Calculations on α-disodium molybdate with DFT-HSE06 yield an energy of the cheapest swap of two unlike atoms of 10.94 eV.